In7Te10 [R32] by r2SCAN -> density 5.34 g/cm³, energy above competing phases -4 meV/atom, cohesive energy 2.78 eV/atom
Bi2Sb2Te3Se3 [R3m] by Slack's formula on r2SCAN+rVV10's elastic constants -> lattice thermal conductivity at 300 K by Slack's formula 2.2 W/(m K)